formula; space group; system; theory; remark; result
wolframite-type NiMoO4; P2/c; Ti substituting for Mo, 1 in 8; PBEsol; not the ground state; "total spin magnetic moment of the cell 14 Bohr magnetons; highest spin magnetic moment among all atomic sites 1.351 Bohr magnetons"
Hf2NbO8Ti; Cmm2; neutral niobium-on-hafnium antisite defect (site 1 of 2), 24-atom cell; optB86b-vdW+U; -; "DOS near EF (about ±0.4 eV) 0.254 states/eV per atom; spin polarization near the Fermi level 42.45 %; total spin magnetic moment of the cell 1.012 Bohr magnetons; highest spin magnetic moment among all atomic sites 0.467 Bohr magnetons"